Calculated properties

CCSD(T)//ωB97X-D3(BJ) predicts that the gas-phase dissociative ionization e⁻ + Ru(MeCp)H → RuH + MeCp⁺ + 2 e⁻ (remark: not checked against measurements; some of this molecule's thresholds have a large triples correction; a ground state's spin is unsure) has a reaction threshold energy from thermochemistry at 0 K of 12.19 eV.
CCSD(T)//ωB97X-D3(BJ) predicts that the gas-phase dissociative ionization e⁻ + CuCl(NMe3) → CuCl⁺ + NMe3 + 2 e⁻ (remark: not checked against measurements) has a reaction threshold energy from thermochemistry at 0 K of 12.34 eV.
ωB97M-V//ωB97X-D3(BJ) gives the gas-phase dissociative ionization e⁻ + ScCp2(SiH3) → ScCp2 + SiH3⁺ + 2 e⁻ (remark: not checked against measurements) a reaction threshold energy from thermochemistry at 0 K of 10.44 eV.
r²SCAN-D4//ωB97X-D3(BJ) predicts that the gas-phase dissociative ionization e⁻ + Hf(NMe2)3(OEt) → Hf(NMe2)2(OEt) + NMe2⁺ (rearranged) + 2 e⁻ (remark: not checked against measurements) has a reaction threshold energy from thermochemistry at 0 K of 9.81 eV.
PBE0-D3(BJ)//ωB97X-D3(BJ) gives the gas-phase dissociative ionization e⁻ + Se(OH)(OtBu) → Se(OH)⁺ + OtBu + 2 e⁻ (remark: not checked against measurements) a reaction threshold energy from thermochemistry at 0 K of 11.49 eV.
PBE0-D3(BJ)//ωB97X-D3(BJ) gives the gas-phase dissociative electron attachment e⁻ + Cr(C6H6)(CO)2 → Cr(CO)2⁻ + C6H6 (remark: not checked against measurements; a ground state's spin is unsure) a reaction threshold energy from thermochemistry at 0 K of 1.18 eV.
PBE0-D3(BJ)//ωB97X-D3(BJ) predicts that the gas-phase dissociative ionization e⁻ + SiH2(NMe2) → SiH2 + NMe2⁺ (rearranged) + 2 e⁻ (remark: not checked against measurements) has a reaction threshold energy from thermochemistry at 0 K of 8.96 eV.
CCSD(T)//ωB97X-D3(BJ) predicts that the gas-phase dissociative ionization e⁻ + BH2(NMe2) → BH2 + NMe2⁺ (rearranged) + 2 e⁻ (remark: not checked against measurements) has a reaction threshold energy from thermochemistry at 0 K of 11.41 eV.
r²SCAN-D4//ωB97X-D3(BJ) gives the gas-phase dissociative ionization e⁻ + MgCpPh → MgPh⁺ + Cp + 2 e⁻ (remark: not checked against measurements) a reaction threshold energy from thermochemistry at 0 K of 10.13 eV.
PBE0-D3(BJ)//ωB97X-D3(BJ) gives the gas-phase dissociative ionization e⁻ + YCl2(OSiMe3) → YCl2 + OSiMe3⁺ (rearranged) + 2 e⁻ (remark: not checked against measurements) a reaction threshold energy from thermochemistry at 0 K of 11.67 eV.
B2GP-PLYP-D3(BJ)//ωB97X-D3(BJ) gives the electron-impact appearance of py⁺ from gaseous LaCl<sub>3</sub>(py), with neutral LaCl<sub>3</sub> and 2 e⁻ as co-products (py: pyridine) (remark: not checked against measurements) a reaction threshold energy from thermochemistry at 0 K of 10.64 eV.
r²SCAN-D4//ωB97X-D3(BJ) gives the gas-phase dissociative electron attachment e⁻ + GeCl3(hfac) → GeCl3⁻ + hfac (hfac: hexafluoroacetylacetonato) (remark: not checked against measurements) a reaction threshold energy from thermochemistry at 0 K of -0.99 eV.
CCSD(T)//ωB97X-D3(BJ) gives the gas-phase ion-pair formation e⁻ + SiH2(NMe2)2 → SiH2(NMe2)⁻ + NMe2⁺ (rearranged) + e⁻ (remark: not checked against measurements) a reaction threshold energy from thermochemistry at 0 K of 8.62 eV.
CCSD(T)//ωB97X-D3(BJ) gives electron-impact cracking of MoCl<sub>4</sub>Br gas to MoCl<sub>4</sub>⁺ + Br + 2e⁻ (remark: not checked against measurements; some of this molecule's thresholds have a large triples correction) a reaction threshold energy from thermochemistry at 0 K of 10.06 eV.
r²SCAN-D4//ωB97X-D3(BJ) predicts that the gas-phase dissociative ionization e⁻ + HfH(NMe2) → HfH + NMe2⁺ (rearranged) + 2 e⁻ (remark: not checked against measurements; the spin-orbit correction may lower a closed shell slightly too much) has a reaction threshold energy from thermochemistry at 0 K of 10.00 eV.
B2GP-PLYP-D3(BJ)//ωB97X-D3(BJ) gives the gas-phase dissociative electron attachment e⁻ + LaCp2(SiH3) → LaCp2⁻ + SiH3 (remark: not checked against measurements; a ground state's spin is unsure) a reaction threshold energy from thermochemistry at 0 K of 2.19 eV.
PBE0-D3(BJ)//ωB97X-D3(BJ) predicts that the gas-phase dissociative ionization e⁻ + Mo(NMe2) → Mo + NMe2⁺ (rearranged) + 2 e⁻ (remark: not checked against measurements) has a reaction threshold energy from thermochemistry at 0 K of 8.00 eV.
PBE0-D3(BJ)//ωB97X-D3(BJ) predicts that the gas-phase dissociative ionization e⁻ + CrO2(OiPr)2 → CrO(OiPr)2 + O⁺ + 2 e⁻ (remark: not checked against measurements; the double hybrid and the other functionals disagree) has a reaction threshold energy from thermochemistry at 0 K of 18.03 eV.
ωB97M-V//ωB97X-D3(BJ) predicts that the gas-phase dissociative electron attachment e⁻ + AlMe2(NC4H8) → AlMe2 + NC4H8⁻ (ligand: pyrrolidino) (remark: not checked against measurements) has a reaction threshold energy from thermochemistry at 0 K of 3.61 eV.
r²SCAN-D4//ωB97X-D3(BJ) predicts that the gas-phase dissociative ionization e⁻ + HfI(NMe2) → HfI + NMe2⁺ (rearranged) + 2 e⁻ (remark: not checked against measurements) has a reaction threshold energy from thermochemistry at 0 K of 10.13 eV.
ωB97M-V//ωB97X-D3(BJ) gives the gas-phase dissociative ionization e⁻ + SbH2(OSiMe3) → SbH2⁺ + OSiMe3 + 2 e⁻ (remark: not checked against measurements) a reaction threshold energy from thermochemistry at 0 K of 12.01 eV.
B2GP-PLYP-D3(BJ)//ωB97X-D3(BJ) predicts that the gas-phase ion-pair formation e⁻ + Hf(NMe2)3(O2CH) → Hf(NMe2)2(O2CH)⁺ + NMe2⁻ + e⁻ (remark: not checked against measurements) has a reaction threshold energy from thermochemistry at 0 K of 8.85 eV.
PBE0-D3(BJ)//ωB97X-D3(BJ) predicts that the gas-phase dissociative electron attachment e⁻ + IrCp(vtms)(CO) → Ir(vtms)(CO)⁻ + Cp (vtms: vinyltrimethylsilane) (remark: not checked against measurements) has a reaction threshold energy from thermochemistry at 0 K of 2.21 eV.
CCSD(T)//ωB97X-D3(BJ) gives the gas-phase ion-pair formation e⁻ + VCp(OH) → VCp⁺ + OH⁻ + e⁻ (remark: not checked against measurements) a reaction threshold energy from thermochemistry at 0 K of 9.46 eV.